Calculated properties

trigonal Ga2 H2 Sr1 (space group P-3m1, trigonal) | GGA-PBEsol | near-Fermi-level density of states (DOS, window half-width ≈ 0.4 eV) 0.061 states/eV per atom
(100) tetragonal N1 Ta1 Zr1 surface (space group P4/nmm, tetragonal), 4.6 Å film | GGA-PBE | near-Fermi-level density of states (DOS, window half-width ≈ 0.2 eV) 0.870 states/eV per atom
(11-20) rhombohedral Al1 In1 O3 surface (space group R3c, rhombohedral), 10.3 Å film | vdW-DF-cx | electron affinity (EA) 4.82 eV
(001) tetragonal WSi₂ surface, 3.9 Å film | GGA-PBEsol | near-Fermi-level density of states (DOS, window half-width ≈ 0.2 eV) 1.149 states/eV per atom
EuPd2Si2 (space group I4/mmm), (100) surface, 4.2 Å film | GGA-PBE | net magnetic moment μ 1.39 μB per atom
Nb4NiSn (space group P4/mcc) | SevenNet-0 (machine-learned potential) | VRH shear modulus G 28.22 GPa | VRH-averaged elastic modulus E 80.24 GPa | second-order elastic constant C11 180.4 GPa | second-order elastic constant C12 159.4 GPa | second-order elastic constant C13 155.8 GPa | second-order elastic constant C33 262.1 GPa
NbWReS6 (space group Cm) | MACE-MPA-0+D3(BJ) (machine-learned potential) | average volume per atom 18.2 A^3/atom
InAgTe2 (space group P-421m), (100) surface, 7.3 Å film | GGA-PBEsol | theoretical smallest valence-to-conduction band gap at the same k-point 0.925 eV [measured: bulk InAgTe2 (I-42d): smallest direct gap 1.12 eV (300 K, absorption)]
monoclinic As5 Ga2 In3 (space group Cm, monoclinic), V_In× (site 2 of 3), 30-atom cell, from the pure elements | LDA (remark: doubtful: it includes the strain energy of another functional's geometry) | ΔE_f 3.19 eV
(100) orthorhombic O5 Ti1 W1 surface (space group Pmn2₁, orthorhombic), 7.6 Å film | GGA-PBE | electron affinity (EA) 4.70 eV
orthorhombic B1 N1 (space group Fmm2, orthorhombic), isolated sheet, 5 layers | GLLB-SC | hole effective mass m_h* harmonically averaged over directions 1.562 m_0
orthorhombic perovskite BaTiO₃, Oᵢ×, 30-atom cell, from the pure elements | GGA-PBEsol (remark: doubtful: it includes the strain energy of another functional's geometry) | ΔE_f 1.11 eV
(010) monoclinic Mg5 S3 Se2 surface (space group Cm, monoclinic), 4.1 Å film | r²SCAN (remark: doubtful: it includes the strain energy of another functional's geometry) | specific surface energy 0.53 J m⁻²
TiW2 (space group Cmmm), neutral W vacancy (site 3 of 3), 36-atom cell, W-rich | r²SCAN (remark: doubtful: it includes the strain energy of another functional's geometry) | ΔE_f 3.50 eV
tetragonal C1 Ge2 Si1 (space group P-4m2, tetragonal) | GGA-PBEsol | a 3.566 Å | c 5.161 Å | theoretical density 4.691 g/cm³ | mean nearest-neighbour distance 2.146 Å | average distance from Ge to its 2 nearest neighbors 2.085 Å | average distance from Si to its 2 nearest neighbors 2.329 Å
(110) zinc-blende SnC surface, 9.0 Å film, hydrogen-capped | r2SCAN+D3(BJ) (remark: doubtful: it includes the strain energy of another functional's geometry) | excess energy per unit surface area vs. the bulk and free H₂ molecules -0.037 J m⁻²